Relaxed structures from a DFT study of W substituting for Ni at the Σ9 (221)[1-10] symmetric tilt grain boundary in CsCl-type NiAl

They can include metastable forms and reference structures, such as a clean host or a free molecule. Learned potentials proposed many of the starting structures, and made any amorphous part.

A periodic cell (Al84Ni83W), relaxed in r2SCAN with the first 21 atoms held:
168
Lattice="6.075 6.075 0 -6.075 6.075 0 0 0 27.7289" pbc="T T T"
Al -4.05 4.291 0.31
Al 0 4.291 0.31
Al 4.05 4.291 0.31
Ni 0 2.107 1.282
Ni -4.05 6.519 1.345
Ni 0 6.519 1.345
Ni 4.05 6.519 1.345
Ni -2.025 8.182 1.282
Ni 2.025 8.182 1.282
Ni -2.025 4.365 26.165
Ni 2.025 4.366 26.165
Ni 0 10.44 26.165
Ni -4.05 5.968 26.339
Ni 0 5.968 26.339
Ni 4.05 5.968 26.339
Al -2.025 2.268 27.45
Al 2.025 2.268 27.45
Al 0 8.343 27.45
Al 0 0.327 27.491
Al -2.025 6.402 27.491
Al 2.025 6.402 27.491
Al -2.025 5.562 2.272
Al 2.025 5.562 2.272
Al -0.001 11.637 2.272
Al -2.026 2.721 2.744
Al 2.024 2.72 2.745
Ni -4.052 4.19 2.731
Ni -0.003 4.189 2.732
Ni 4.048 4.189 2.732
Al -0.001 8.795 2.744
Ni -0.002 1.56 3.648
Ni -2.025 7.634 3.649
Ni 2.024 7.636 3.646
Al -4.051 6.237 3.995
Al 0 6.235 3.998
Al 4.048 6.236 3.997
Ni -2.025 4.78 4.519
Ni 2.024 4.775 4.519
Ni -0.003 10.855 4.52
Al 0 3.488 5.024
Al -2.027 9.562 5.024
Al 2.023 9.565 5.021
Ni -2.027 2.133 5.426
Ni 2.023 2.129 5.433
Ni -0.001 8.207 5.427
Al -0.003 0.767 5.941
Al -2.025 6.842 5.941
Al 2.024 6.841 5.936
Ni -4.051 5.509 6.386
Ni 0 5.504 6.397
Ni 4.048 5.503 6.397
Al -2.027 4.148 6.894
Al 2.023 4.142 6.896
Al -0.002 10.223 6.894
Ni -0.003 2.789 7.381
Ni -2.027 8.864 7.381
Ni 2.022 8.865 7.37
Al -4.053 7.524 7.832
Al -0.002 7.527 7.823
Al 4.046 7.527 7.823
Ni -0.005 0.093 8.346
Ni -2.025 6.168 8.346
Ni 2.023 6.16 8.333
Al -4.053 4.823 8.753
Al -0.002 4.815 8.772
Al 4.046 4.814 8.772
Ni -2.029 3.503 9.274
Ni 2.022 3.495 9.282
Ni -0.002 9.578 9.273
Al 2.022 8.149 9.737
Al -0.002 2.076 9.755
Al -2.029 8.152 9.755
Ni 0.003 6.793 10.141
Ni 4.04 6.793 10.141
Ni -4.052 6.786 10.162
Al -2.029 5.536 10.878
Al 2.022 5.526 10.859
Al -0.003 11.612 10.877
Ni -4.052 4.07 11.034
Ni -0.004 4.063 11.072
Ni 4.05 4.062 11.073
Al -2.029 2.744 11.589
Al 2.021 2.751 11.625
Al -0.002 8.82 11.589
Ni -0.012 1.678 12.27
Ni 2.021 7.719 12.262
Ni -2.021 7.753 12.268
Ni -4.054 6.135 12.495
Ni -0.008 6.119 12.456
Ni 4.052 6.12 12.456
Al 2.02 9.801 13.431
Al 0.009 3.77 13.563
Al 2.022 5.712 13.611
Al -2.008 5.762 13.635
Al -2.041 9.845 13.563
Al -0.025 11.836 13.636
Al 0.002 7.811 14.13
Al 4.041 7.811 14.13
Al -4.053 7.822 14.181
Ni -2.028 3.913 15.121
Ni 2.021 3.952 15.138
Ni -0.005 9.988 15.121
Ni -0.007 5.595 15.217
Ni 4.049 5.595 15.217
W -4.053 5.401 15.378
Al -0.056 0.635 16.15
Al 2.022 6.553 16.135
Al -1.976 6.711 16.149
Ni 0.004 7.947 16.585
Ni 4.04 7.946 16.584
Ni -4.053 8.009 16.628
Al -0.028 3.388 16.661
Al -2.004 9.463 16.661
Al 2.023 9.283 16.832
Ni 2.023 4.506 17.511
Ni -2.094 4.604 17.476
Ni 0.065 10.678 17.476
Al -0.005 5.926 17.888
Al 4.048 5.926 17.888
Al -4.053 6.003 17.982
Ni -0.031 1.335 18.424
Ni 2.022 7.328 18.401
Ni -2 7.41 18.424
Al -2.054 2.615 18.886
Al 2.022 2.608 18.937
Al 0.022 8.689 18.887
Ni -0.044 3.951 19.28
Ni -1.985 10.026 19.28
Ni 2.022 10.046 19.363
Al -2.027 5.321 19.828
Al 2.022 5.28 19.826
Al -0.004 11.396 19.828
Ni 0.003 6.649 20.276
Ni -4.053 6.663 20.328
Ni 4.041 6.65 20.274
Al -0.013 1.936 20.793
Al -2.018 8.011 20.793
Al 2.022 7.991 20.779
Ni -2.036 3.277 21.262
Ni 2.022 3.265 21.3
Ni 0.005 9.352 21.262
Al -4.053 4.616 21.731
Al -0.006 4.609 21.702
Al 4.05 4.609 21.702
Ni -2.027 5.972 22.236
Ni 2.021 5.954 22.228
Ni -0.005 12.047 22.237
Al -4.053 7.319 22.68
Al 0.001 7.316 22.655
Al 4.044 7.317 22.654
Ni -0.008 2.557 23.183
Ni -2.022 8.632 23.183
Ni 2.022 8.63 23.167
Al -2.028 3.969 23.645
Al -0.001 10.045 23.645
Al 2.023 3.97 23.655
Ni -4.052 5.326 24.037
Ni -0.006 5.329 24.02
Ni 4.051 5.331 24.019
Al 2.023 6.582 24.748
Al -0.003 0.508 24.753
Al -2.025 6.583 24.753
Ni -0.002 8.048 24.961
Ni 4.047 8.047 24.96
Ni -4.052 8.051 24.974
Al -0.002 3.287 25.512
Al -2.024 9.363 25.512
Al 2.024 9.355 25.509

A periodic cell (Al84Ni83W), relaxed in r2SCAN with the first 21 atoms held:
168
Lattice="6.075 6.075 0 -6.075 6.075 0 0 0 27.7289" pbc="T T T"
Al -4.05 4.291 0.31
Al 0 4.291 0.31
Al 4.05 4.291 0.31
Ni 0 2.107 1.282
Ni -4.05 6.519 1.345
Ni 0 6.519 1.345
Ni 4.05 6.519 1.345
Ni -2.025 8.182 1.282
Ni 2.025 8.182 1.282
Ni -2.025 4.365 26.165
Ni 2.025 4.366 26.165
Ni 0 10.44 26.165
Ni -4.05 5.968 26.339
Ni 0 5.968 26.339
Ni 4.05 5.968 26.339
Al -2.025 2.268 27.45
Al 2.025 2.268 27.45
Al 0 8.343 27.45
Al 0 0.327 27.491
Al -2.025 6.402 27.491
Al 2.025 6.402 27.491
Al -2.024 5.592 2.28
Al 2.024 5.583 2.283
Al -0.002 11.668 2.28
Al -2.026 2.742 2.736
Al 2.024 2.737 2.745
Ni -4.052 4.212 2.723
Ni -0.002 4.206 2.738
Ni 4.046 4.206 2.739
Al -0.002 8.817 2.737
Ni 2.024 7.668 3.645
Ni -0.007 1.597 3.663
Ni -2.021 7.672 3.663
Al -4.051 6.268 3.997
Al 0 6.266 4.005
Al 4.048 6.266 4.005
Ni -2.02 4.82 4.52
Ni 2.022 4.816 4.537
Ni -0.009 10.894 4.521
Al 0.002 3.529 5.04
Al -2.031 9.604 5.04
Al 2.024 9.611 5.005
Ni -2.028 2.18 5.426
Ni 2.022 2.161 5.441
Ni -0.001 8.255 5.425
Al 2.023 6.889 5.928
Al -0.006 0.809 5.955
Al -2.023 6.884 5.955
Ni -4.052 5.543 6.384
Ni 0.009 5.551 6.415
Ni 4.039 5.551 6.415
Al -2.017 4.204 6.898
Al 2.023 4.185 6.916
Al -0.013 10.279 6.898
Ni 2.022 8.933 7.328
Ni 0.004 2.841 7.401
Ni -2.034 8.917 7.402
Al -4.052 7.555 7.834
Al -0.004 7.595 7.83
Al 4.048 7.595 7.83
Ni 2.023 6.244 8.303
Ni -0.042 0.148 8.377
Ni -1.987 6.223 8.377
Al -4.052 4.878 8.749
Al 0.021 4.884 8.8
Al 4.024 4.884 8.8
Ni 2.023 3.496 9.306
Ni -1.998 3.588 9.28
Ni -0.031 9.664 9.281
Al 2.021 8.29 9.654
Al -0.004 2.135 9.775
Al -2.026 8.209 9.774
Ni -4.054 6.817 10.157
Ni 0.045 6.927 10.192
Ni 4 6.929 10.191
Al 2.023 5.463 10.751
Al -1.995 5.622 10.868
Al -0.036 11.696 10.869
Ni 0.027 4.105 11.118
Ni 4.02 4.104 11.118
Ni -4.052 4.178 11.067
Al -1.967 2.953 11.647
Al -0.061 9.025 11.646
Al 2.023 2.738 11.659
W 2.025 7.639 12.175
Ni -0.041 1.689 12.313
Ni -1.989 7.764 12.314
Ni 0.016 6.146 12.496
Ni 4.03 6.145 12.495
Ni -4.052 6.196 12.483
Al 2.022 9.86 13.606
Al -0.019 3.742 13.651
Al 2.023 5.576 13.683
Al -2.034 5.735 13.65
Al -2.01 9.817 13.651
Al 0.004 11.811 13.651
Al -4.053 7.824 14.209
Al 0.047 7.867 14.193
Al 3.998 7.866 14.193
Ni 2.023 3.905 15.208
Ni -2.014 3.974 15.198
Ni -4.052 5.594 15.229
Ni -0.004 5.612 15.236
Ni 4.049 5.611 15.236
Ni -0.015 10.049 15.198
Al -0.003 0.477 16.168
Al -2.026 6.551 16.168
Al 2.023 6.565 16.153
Ni -4.051 7.915 16.632
Ni -0.001 7.932 16.621
Ni 4.049 7.931 16.621
Al 2.023 9.401 16.649
Al -0.001 3.319 16.666
Al -2.027 9.395 16.666
Ni -2.032 4.477 17.563
Ni 2.024 4.489 17.556
Ni 0.005 10.552 17.562
Al -4.052 5.876 17.9
Al -0.003 5.881 17.891
Al 4.049 5.88 17.891
Ni -0.002 1.256 18.417
Ni -2.027 7.332 18.417
Ni 2.023 7.327 18.415
Al -2.026 2.54 18.924
Al 2.023 2.549 18.923
Al -0.003 8.616 18.924
Ni -0.002 3.905 19.327
Ni -2.025 9.98 19.327
Ni 2.024 9.972 19.326
Al -2.028 5.267 19.845
Al 2.023 5.265 19.842
Al 0 11.341 19.845
Ni -4.052 6.605 20.297
Ni -0.002 6.599 20.294
Ni 4.049 6.599 20.295
Al -0.003 1.883 20.795
Al -2.026 7.958 20.795
Al 2.023 7.956 20.796
Ni -2.028 3.237 21.279
Ni 2.023 3.236 21.282
Ni -0.001 9.312 21.279
Al -4.052 4.575 21.722
Al -0.003 4.575 21.722
Al 4.049 4.574 21.722
Ni -2.028 5.934 22.246
Ni 2.022 5.932 22.241
Ni -0.003 12.009 22.245
Al -4.052 7.282 22.67
Al -0.001 7.282 22.669
Al 4.047 7.282 22.669
Ni -0.002 2.526 23.18
Ni -2.027 8.6 23.181
Ni 2.023 8.601 23.181
Al -2.027 3.942 23.653
Al 2.023 3.943 23.654
Al -0.001 10.017 23.653
Ni -4.052 5.295 24.036
Ni -0.002 5.294 24.036
Ni 4.047 5.294 24.036
Al -0.002 0.489 24.751
Al -2.026 6.564 24.751
Al 2.023 6.564 24.75
Ni -4.052 8.033 24.968
Ni -0.003 8.034 24.969
Ni 4.048 8.033 24.969
Al -0.001 3.263 25.52
Al -2.026 9.337 25.52
Al 2.024 9.337 25.521

A periodic cell (Al84Ni83W), relaxed in r2SCAN with the first 21 atoms held:
168
Lattice="6.075 6.075 0 -6.075 6.075 0 0 0 27.7289" pbc="T T T"
Al -4.05 4.291 0.31
Al 0 4.291 0.31
Al 4.05 4.291 0.31
Ni 0 2.107 1.282
Ni -4.05 6.519 1.345
Ni 0 6.519 1.345
Ni 4.05 6.519 1.345
Ni -2.025 8.182 1.282
Ni 2.025 8.182 1.282
Ni -2.025 4.365 26.165
Ni 2.025 4.366 26.165
Ni 0 10.44 26.165
Ni -4.05 5.968 26.339
Ni 0 5.968 26.339
Ni 4.05 5.968 26.339
Al -2.025 2.268 27.45
Al 2.025 2.268 27.45
Al 0 8.343 27.45
Al 0 0.327 27.491
Al -2.025 6.402 27.491
Al 2.025 6.402 27.491
Al -2.024 5.59 2.28
Al 2.025 5.583 2.28
Al -0.002 11.664 2.28
Al -2.029 2.741 2.735
Al 2.024 2.74 2.742
Ni -4.052 4.212 2.725
Ni -0.004 4.205 2.737
Ni 4.05 4.205 2.737
Al 0.002 8.816 2.735
Ni -0.01 1.597 3.655
Ni -2.018 7.673 3.656
Ni 2.023 7.665 3.654
Al -4.051 6.272 3.993
Al 0.001 6.264 4.003
Al 4.047 6.264 4.003
Ni -2.024 4.821 4.528
Ni 2.023 4.81 4.529
Ni -0.004 10.897 4.528
Al -0.001 3.529 5.039
Al -2.027 9.606 5.039
Al 2.024 9.61 5.01
Ni -2.031 2.179 5.423
Ni 2.024 2.174 5.425
Ni 0.002 8.255 5.424
Al -0.007 0.817 5.942
Al -2.022 6.891 5.943
Al 2.023 6.879 5.941
Ni -4.052 5.553 6.385
Ni 0.006 5.553 6.413
Ni 4.042 5.555 6.414
Al -2.02 4.201 6.903
Al 2.023 4.191 6.915
Al -0.009 10.277 6.903
Ni 2.022 8.925 7.333
Ni -0.017 2.841 7.405
Ni -2.013 8.916 7.405
Al -4.052 7.585 7.811
Al 0.008 7.592 7.822
Al 4.036 7.592 7.822
Ni -0.019 0.162 8.341
Ni -2.01 6.236 8.341
Ni 2.023 6.226 8.361
Al -4.053 4.868 8.725
Al 0.017 4.872 8.792
Al 4.028 4.873 8.792
Ni 2.023 3.515 9.314
Ni -2.006 3.57 9.304
Ni -0.024 9.645 9.305
Al 2.022 8.248 9.742
Al -0.011 2.151 9.777
Al -2.02 8.225 9.777
Ni -4.053 6.865 10.107
Ni 0.04 6.886 10.128
Ni 4.005 6.888 10.129
Al -1.882 5.662 10.836
Al -0.149 11.737 10.835
Al 2.022 5.604 10.895
Ni 0.047 4.117 11.119
Ni 3.999 4.117 11.118
W -4.053 4.311 11.26
Al -1.978 2.796 11.676
Al 2.022 2.797 11.662
Al -0.052 8.868 11.675
Ni 2.023 7.79 12.276
Ni 0.004 1.724 12.385
Ni -2.035 7.799 12.385
Ni -0.002 6.207 12.48
Ni 4.048 6.205 12.48
Ni -4.052 6.353 12.458
Al 0.039 3.824 13.619
Al -2.069 5.636 13.568
Al 2.022 5.782 13.648
Al -2.069 9.9 13.619
Al 0.04 11.711 13.568
Al 2.023 9.716 13.805
Al -0.12 7.838 14.211
Al 4.163 7.838 14.211
Al -4.054 7.909 14.248
Ni -2.01 3.953 15.202
Ni 2.022 4.013 15.198
Ni -4.052 5.62 15.217
Ni -0.018 5.634 15.226
Ni 4.063 5.633 15.227
Ni -0.02 10.028 15.201
Al 0.009 0.474 16.139
Al -2.038 6.549 16.139
Al 2.023 6.539 16.176
Al 0.011 3.33 16.646
Ni -4.051 7.937 16.642
Ni -0.005 7.933 16.625
Ni 4.053 7.934 16.625
Al -2.04 9.404 16.646
Al 2.023 9.407 16.679
Ni -2.019 4.487 17.561
Ni 2.023 4.479 17.583
Ni -0.009 10.561 17.561
Al -4.053 5.881 17.893
Al -0.006 5.88 17.889
Al 4.051 5.88 17.889
Ni 0.002 1.248 18.412
Ni -2.032 7.322 18.412
Ni 2.023 7.332 18.416
Al -2.023 2.547 18.921
Al 2.023 2.539 18.935
Al -0.006 8.622 18.921
Ni 0.002 3.904 19.333
Ni -2.029 9.979 19.333
Ni 2.024 9.976 19.323
Al -2.028 5.265 19.845
Al -0.001 11.341 19.844
Al 2.023 5.271 19.851
Ni -4.052 6.597 20.304
Ni -0.005 6.605 20.29
Ni 4.051 6.606 20.29
Al -0.001 1.882 20.795
Al -2.029 7.957 20.795
Al 2.023 7.96 20.795
Ni -2.022 3.237 21.278
Ni 2.023 3.239 21.283
Ni -0.007 9.312 21.277
Al -4.052 4.57 21.722
Al -0.002 4.578 21.724
Al 4.048 4.578 21.724
Ni -2.03 5.933 22.242
Ni 2.022 5.937 22.247
Ni -0.001 12.008 22.242
Al -4.052 7.282 22.674
Al -0.004 7.283 22.668
Al 4.049 7.283 22.668
Ni -0.001 2.526 23.181
Ni -2.028 8.601 23.181
Ni 2.022 8.598 23.181
Al -2.026 3.942 23.653
Al 2.023 3.944 23.655
Al -0.002 10.017 23.652
Ni -4.052 5.29 24.037
Ni -0.004 5.296 24.037
Ni 4.051 5.296 24.036
Al 0 0.489 24.751
Al -2.028 6.564 24.751
Al 2.024 6.564 24.752
Ni -4.053 8.034 24.971
Ni -0.003 8.033 24.969
Ni 4.049 8.033 24.97
Al 0 3.263 25.52
Al -2.026 9.338 25.52
Al 2.024 9.336 25.521

A periodic cell (Al84Ni83W), relaxed in r2SCAN with the first 21 atoms held:
168
Lattice="6.075 6.075 0 -6.075 6.075 0 0 0 27.7289" pbc="T T T"
Al -4.05 4.291 0.31
Al 0 4.291 0.31
Al 4.05 4.291 0.31
Ni 0 2.107 1.282
Ni -4.05 6.519 1.345
Ni 0 6.519 1.345
Ni 4.05 6.519 1.345
Ni -2.025 8.182 1.282
Ni 2.025 8.182 1.282
Ni -2.025 4.365 26.165
Ni 2.025 4.366 26.165
Ni 0 10.44 26.165
Ni -4.05 5.968 26.339
Ni 0 5.968 26.339
Ni 4.05 5.968 26.339
Al -2.025 2.268 27.45
Al 2.025 2.268 27.45
Al 0 8.343 27.45
Al 0 0.327 27.491
Al -2.025 6.402 27.491
Al 2.025 6.402 27.491
Al -2.025 5.587 2.274
Al 2.025 5.586 2.274
Al 0 11.662 2.273
Al -2.025 2.743 2.733
Al 2.024 2.743 2.733
Ni -4.052 4.209 2.728
Ni -0.002 4.209 2.729
Ni 4.048 4.209 2.728
Al -0.001 8.817 2.731
Ni -2.026 7.671 3.648
Ni 2.024 7.67 3.647
Ni -0.001 1.595 3.651
Al -4.05 6.27 3.988
Al -0.001 6.269 3.991
Al 4.049 6.269 3.989
Ni -2.025 4.819 4.517
Ni 2.022 4.82 4.518
Ni -0.001 10.895 4.516
Al -0.001 3.532 5.022
Al -2.027 9.607 5.019
Al 2.026 9.606 5.018
Ni -2.025 2.176 5.417
Ni 2.023 2.176 5.416
Ni -0.001 8.255 5.412
Al 0 0.813 5.937
Al -2.025 6.891 5.931
Al 2.024 6.891 5.932
Ni -4.047 5.555 6.383
Ni 0 5.556 6.391
Ni 4.047 5.555 6.383
Al -2.023 4.2 6.888
Al 2.022 4.2 6.888
Al -0.001 10.278 6.885
Ni -0.001 2.844 7.373
Ni -2.031 8.924 7.369
Ni 2.028 8.925 7.368
Al -4.051 7.586 7.812
Al -0.001 7.596 7.804
Al 4.049 7.586 7.813
Ni -0.001 0.154 8.34
Ni -2.02 6.233 8.328
Ni 2.019 6.233 8.328
Al -4.046 4.884 8.754
Al -0.001 4.878 8.76
Al 4.044 4.884 8.755
Ni -2.025 3.566 9.268
Ni 2.024 3.566 9.268
Ni 0 9.661 9.26
Al -0.001 2.142 9.747
Al -2.026 8.232 9.738
Al 2.024 8.232 9.737
Ni -4.041 6.865 10.123
Ni -0.001 6.878 10.101
Ni 4.038 6.866 10.125
Al -2.018 5.612 10.847
Al 2.016 5.612 10.848
Al -0.001 11.703 10.853
Ni 0 4.126 11.051
Ni -4.046 4.159 11.06
Ni 4.045 4.158 11.06
Al -2.025 2.828 11.596
Al 2.021 2.827 11.596
Al -0.002 8.924 11.552
Ni -0.002 1.77 12.295
Ni -2.015 7.842 12.258
Ni 2.012 7.842 12.257
Ni -4.044 6.238 12.441
Ni -0.001 6.197 12.4
Ni 4.041 6.238 12.442
Al -0.001 3.878 13.542
Al -2.058 9.934 13.538
Al 2.055 9.935 13.537
Al -2.022 5.827 13.599
Al 2.019 5.826 13.599
Al -0.001 11.886 13.589
Al -0.001 7.91 14.002
Al -4.083 7.931 14.146
Al 4.079 7.931 14.145
Ni -1.982 4.046 15.128
Ni 1.979 4.045 15.129
Ni -4.067 5.688 15.132
Ni 4.064 5.688 15.13
Ni -0.002 5.744 15.169
Ni -0.002 10.09 15.151
Al -0.002 0.48 16.144
Al -2.078 6.535 16.161
Al 2.076 6.533 16.161
Al -2.167 9.527 16.535
Al 2.166 9.527 16.535
Al -0.002 3.365 16.587
Ni -4.088 7.961 16.589
Ni 4.086 7.96 16.589
W 0 8.089 16.579
Ni -2.001 4.471 17.576
Ni 1.999 4.47 17.576
Ni -0.001 10.562 17.573
Al -4.048 5.905 17.896
Al -0.002 5.859 17.929
Al 4.044 5.904 17.898
Ni -0.001 1.21 18.406
Ni -2.028 7.326 18.436
Ni 2.025 7.324 18.436
Al -2.022 2.526 18.92
Al 2.018 2.527 18.921
Al -0.001 8.619 19.07
Ni -0.002 3.872 19.318
Ni -2.034 9.971 19.299
Ni 2.031 9.972 19.297
Al -2.022 5.252 19.852
Al 2.017 5.252 19.853
Al -0.002 11.334 19.862
Ni -4.034 6.588 20.291
Ni 4.03 6.588 20.292
Ni -0.002 6.58 20.369
Al -0.002 1.865 20.793
Al -2.034 7.956 20.815
Al 2.029 7.956 20.815
Ni -2.019 3.225 21.279
Ni 2.014 3.226 21.28
Ni -0.003 9.318 21.347
Al -0.003 4.546 21.733
Al -4.045 4.565 21.723
Al 4.039 4.565 21.723
Ni -2.022 5.924 22.248
Ni 2.015 5.923 22.25
Ni -0.004 12.001 22.246
Al -4.051 7.273 22.671
Al -0.003 7.276 22.703
Al 4.045 7.274 22.672
Ni -0.003 2.503 23.19
Ni -2.029 8.598 23.192
Ni 2.023 8.598 23.192
Al -2.025 3.931 23.654
Al 2.02 3.931 23.655
Al -0.002 10.023 23.678
Ni -4.041 5.288 24.04
Ni -0.002 5.276 24.043
Ni 4.036 5.288 24.04
Al -0.002 0.483 24.753
Al -2.022 6.56 24.754
Al 2.019 6.56 24.755
Ni -4.048 8.027 24.971
Ni -0.002 8.037 24.988
Ni 4.044 8.027 24.971
Al -0.001 3.251 25.527
Al -2.028 9.335 25.528
Al 2.026 9.335 25.527

A periodic cell (Al84Ni83W), relaxed in r2SCAN with the first 21 atoms held:
168
Lattice="6.075 6.075 0 -6.075 6.075 0 0 0 27.7289" pbc="T T T"
Al -4.05 4.291 0.31
Al 0 4.291 0.31
Al 4.05 4.291 0.31
Ni 0 2.107 1.282
Ni -4.05 6.519 1.345
Ni 0 6.519 1.345
Ni 4.05 6.519 1.345
Ni -2.025 8.182 1.282
Ni 2.025 8.182 1.282
Ni -2.025 4.365 26.165
Ni 2.025 4.366 26.165
Ni 0 10.44 26.165
Ni -4.05 5.968 26.339
Ni 0 5.968 26.339
Ni 4.05 5.968 26.339
Al -2.025 2.268 27.45
Al 2.025 2.268 27.45
Al 0 8.343 27.45
Al 0 0.327 27.491
Al -2.025 6.402 27.491
Al 2.025 6.402 27.491
Al -2.025 5.573 2.272
Al 2.025 5.573 2.272
Al 0 11.645 2.272
Al -2.026 2.73 2.735
Al 2.025 2.73 2.735
Ni -4.053 4.196 2.729
Ni -0.002 4.198 2.728
Ni 4.049 4.196 2.729
Al 0 8.803 2.737
Ni -0.001 1.574 3.641
Ni -2.025 7.652 3.647
Ni 2.024 7.651 3.648
Al -4.049 6.248 3.99
Al 0 6.249 3.993
Al 4.048 6.249 3.99
Ni -2.027 4.794 4.518
Ni 2.024 4.795 4.518
Ni -0.001 10.874 4.521
Al -0.001 3.507 5.016
Al -2.024 9.582 5.022
Al 2.022 9.582 5.023
Ni -2.027 2.155 5.408
Ni 2.025 2.155 5.406
Ni -0.001 8.229 5.416
Al -0.001 0.787 5.921
Al -2.026 6.861 5.929
Al 2.024 6.861 5.929
Ni -4.056 5.525 6.396
Ni -0.001 5.518 6.392
Ni 4.054 5.526 6.396
Al -2.034 4.163 6.89
Al 2.031 4.163 6.89
Al -0.002 10.246 6.893
Ni -0.002 2.8 7.359
Ni -2.013 8.885 7.378
Ni 2.009 8.887 7.379
Al -4.045 7.559 7.796
Al -0.002 7.556 7.801
Al 4.042 7.559 7.796
Ni -0.001 0.138 8.315
Ni -2.029 6.189 8.323
Ni 2.026 6.188 8.323
Al -0.002 4.802 8.743
Al -4.058 4.838 8.769
Al 4.054 4.837 8.768
Ni -2.04 3.513 9.28
Ni 2.037 3.512 9.278
Ni -0.001 9.612 9.277
Al -0.002 2.135 9.756
Al -2.013 8.176 9.766
Al 2.009 8.176 9.766
Ni -0.001 6.746 10.093
Ni 4.074 6.849 10.08
Ni -4.078 6.85 10.08
Al -2.128 5.557 10.821
Al 2.124 5.555 10.821
Al -0.002 11.664 10.853
Ni -4.073 4.096 11.092
Ni 4.071 4.096 11.091
Ni -0.001 4.184 11.123
Al -2.04 2.779 11.605
Al 2.036 2.779 11.605
Al -0.002 8.91 11.615
Ni -0.002 1.758 12.312
Ni -4.087 6.241 12.415
Ni 4.084 6.239 12.415
Ni -2.005 7.805 12.382
Ni 2.001 7.805 12.38
W -0.002 6.248 12.469
Al -1.995 9.926 13.607
Al 1.989 9.925 13.608
Al -0.002 11.872 13.636
Al -0.003 3.754 13.65
Al -2.188 5.744 13.682
Al 2.183 5.746 13.682
Al -4.077 7.898 14.178
Al 4.071 7.897 14.178
Al -0.003 8.041 14.294
Ni -0.003 5.702 15.097
Ni -2.033 3.995 15.196
Ni 2.027 3.995 15.195
Ni -4.052 5.682 15.244
Ni 4.047 5.682 15.243
Ni -0.002 10.15 15.216
Al -0.002 0.529 16.172
Al -2.013 6.577 16.186
Al 2.009 6.577 16.186
Ni -4.041 7.979 16.623
Ni 4.04 7.979 16.622
Al -2.013 9.449 16.642
Al 2.009 9.448 16.643
Al -0.002 3.371 16.656
Ni -0.001 7.967 16.667
Ni -2.034 4.508 17.567
Ni 2.031 4.509 17.567
Ni -0.001 10.616 17.582
Al -4.053 5.922 17.901
Al -0.002 5.904 17.908
Al 4.048 5.922 17.901
Ni -0.002 1.289 18.426
Ni -2.02 7.364 18.425
Ni 2.016 7.364 18.424
Al -2.031 2.57 18.928
Al 2.027 2.57 18.928
Al -0.002 8.666 18.945
Ni -0.001 3.919 19.324
Ni -2.032 10.011 19.333
Ni 2.029 10.011 19.333
Al -2.023 5.292 19.849
Al 2.019 5.293 19.849
Al -0.002 11.374 19.858
Ni -4.044 6.627 20.305
Ni -0.002 6.631 20.298
Ni 4.041 6.628 20.304
Al -0.002 1.904 20.8
Al -2.025 7.985 20.802
Al 2.021 7.985 20.801
Ni -2.027 3.258 21.283
Ni 2.022 3.258 21.282
Ni -0.002 9.341 21.295
Al -4.05 4.596 21.727
Al -0.003 4.595 21.722
Al 4.045 4.596 21.727
Ni -2.029 5.954 22.247
Ni 2.022 5.954 22.247
Ni -0.003 12.026 22.252
Al -4.052 7.301 22.674
Al -0.002 7.302 22.672
Al 4.047 7.301 22.674
Ni -0.002 2.54 23.182
Ni -2.027 8.617 23.186
Ni 2.023 8.617 23.186
Al -2.026 3.956 23.656
Al 2.022 3.957 23.656
Al -0.002 10.032 23.662
Ni -4.051 5.308 24.037
Ni -0.003 5.311 24.033
Ni 4.046 5.309 24.038
Al -0.001 0.5 24.755
Al -2.026 6.574 24.755
Al 2.022 6.574 24.754
Ni -4.052 8.042 24.972
Ni -0.003 8.04 24.972
Ni 4.047 8.041 24.971
Al -0.001 3.272 25.519
Al -2.026 9.346 25.521
Al 2.025 9.346 25.521
